r2SCAN meta-GGA run on Heusler SnFeNi2, (110) slab finished: work function = 4.60 eV
r2SCAN meta-GGA run on Ti3N2 (space group R-3c), (11-26) slab finished: work function = 3.20 eV